{"compound": "Fe₃Br₅F₂", "space_group": "P2/m", "method": "r²SCAN+U", "maximum local magnetic moment [μ_B]": 3.98, "μ0M [T]": 0.00, "FM stabilisation energy against the most favourable competing order [meV per magnetic atom]": -4}
{"compound": "CrTiTaO₆", "space_group": "Cm", "method": "r2SCAN", "maximum local magnetic moment [μ_B]": 2.39, "μ0M [T]": 0.00, "FM stabilisation energy against the most favourable competing order [meV per magnetic atom]": -3}
{"compound": "TiV₂Cl₆", "space_group": "P3̄1c", "method": "r²SCAN+U+rVV10", "maximum local magnetic moment [μ_B]": 2.46, "μ0M [T]": 0.00, "FM stabilisation energy against the most favourable competing order [meV per magnetic atom]": -16}
{"compound": "K₂CuCoF₆", "space_group": "P4₂/mcm", "method": "r²SCAN+U", "maximum local magnetic moment [μ_B]": 2.56, "FM stabilisation energy against the most favourable competing order [meV per magnetic atom]": -67}
{"compound": "MgCoN", "space_group": "P4₂/mmc", "method": "r2SCAN", "maximum local magnetic moment [μ_B]": 1.37, "μ0M [T]": 0.00, "abs((N_↑ − N_↓)/(N_↑ + N_↓)) at EF [%]": 0.0, "FM stabilisation energy against the most favourable competing order [meV per magnetic atom]": -77.6}
{"compound": "TiTaCo₄Al₂", "space_group": "P4/mmm", "method": "r2SCAN", "maximum local magnetic moment [μ_B]": 1.02, "μ0M [T]": 0.35, "abs((N_↑ − N_↓)/(N_↑ + N_↓)) at EF [%]": 100, "FM stabilisation energy against the most favourable competing order [meV per magnetic atom]": 7.7}
{"compound": "VP₂O₇", "space_group": "Cc", "method": "r²SCAN+U", "maximum local magnetic moment [μ_B]": 0.80, "μ0M [T]": 0.10, "FM stabilisation energy against the most favourable competing order [meV per magnetic atom]": 1}
{"compound": "Fe₂Mo₃N₆", "space_group": "P6₃22", "method": "r2SCAN", "maximum local magnetic moment [μ_B]": 3.55, "μ0M [T]": 0.00, "abs((N_↑ − N_↓)/(N_↑ + N_↓)) at EF [%]": 0.0, "FM stabilisation energy against the most favourable competing order [meV per magnetic atom]": -225}
{"compound": "Na3CuFe2O6", "space_group": "C2/m", "method": "r²SCAN+U", "maximum local magnetic moment [μ_B]": 4.00, "μ0M [T]": 0.00, "FM stabilisation energy against the most favourable competing order [meV per magnetic atom]": -6}
{"compound": "MgFe₃Ni₃P₄", "space_group": "P6̄m2", "method": "r2SCAN", "maximum local magnetic moment [μ_B]": 2.14, "μ0M [T]": 0.00, "abs((N_↑ − N_↓)/(N_↑ + N_↓)) at EF [%]": 0.0, "FM stabilisation energy against the most favourable competing order [meV per magnetic atom]": -34}
{"compound": "NaVF₃", "space_group": "R3c", "method": "r2SCAN", "maximum local magnetic moment [μ_B]": 2.25, "μ0M [T]": 0.00, "FM stabilisation energy against the most favourable competing order [meV per magnetic atom]": -6}
{"compound": "FeC7I2", "space_group": "P2", "method": "r²SCAN+rVV10", "maximum local magnetic moment [μ_B]": 3.44, "μ0M [T]": 0.00, "abs((N_↑ − N_↓)/(N_↑ + N_↓)) at EF [%]": 0.0, "FM stabilisation energy against the most favourable competing order [meV per magnetic atom]": -33}